Simulation summary

| Crystal | Symmetry | Theory | Average of the 3 shortest interatomic distances from the S site [angstrom] |
|---|---|---|---|
| NbPtS<sub>4</sub> | C2/m | PBE+D3(BJ) | 2.444 |
| Ti<sub>3</sub>SiS<sub>8</sub> | C2/m | PBEsol | 2.374 |
| ordered Zr<sub>0.5</sub>Ti<sub>0.5</sub>S<sub>2</sub> | P2/c | PBEsol | 2.460 |